Calculated properties

Task: estimate the r²SCAN result for LuN2V (P63/mmc).
Answer: lowest ω_opt(Γ) (< 0 if imaginary) 79.49 cm⁻¹

Q: What does WC give for V6SnSb (Pm-3)?
A: The average DOS within approximately ±0.2 eV of the Fermi level is 1.193 states/eV per atom.

Task: estimate the r²SCAN result for AsLaO3 (R3m).
Answer: lowest ω_opt(Γ) (< 0 if imaginary) 117.8 cm⁻¹, average κ_L at 300 K 3.199 W/(m K), in-plane (⊥ c) lattice thermal conductivity at 300 K 3.523 W/(m K), c-axis phonon thermal conductivity κ_ph at T = 300 K 2.551 W/(m K) and mean κ_lat of the monoisotopic crystal at T = 300 K 3.200 W/(m K)

Task: estimate the GW (G0W0@HSE06) result for ordered Sc0.5Ga0.5N (R-3m) (ε_[11-20] = +1.6%, uniaxial).
Answer: theoretical minimum direct band gap 4.292 eV

Task: estimate the GGA-PBEsol result for LuO3Sc (P-6m2) (remark: without LO-TO splitting).
Answer: highest phonon wavenumber at q = 0 (without LO–TO splitting) 695 cm⁻¹

Q: What does GGA-PBEsol give for Sn4STe3 (R-3m) (+2% uniaxial strain along [11-20])?
A: The E_strain is 1.931 meV per atom and the axial stress under uniaxial loading (tensile positive) is 1.074 GPa.

Q: What does HSE give for ScSe2Y (R-3m)?
A: The theoretical E_g is 0.00 eV.

Task: estimate the TM result for GaPS2Se2 (C2).
Answer: heat of formation -0.39 eV per atom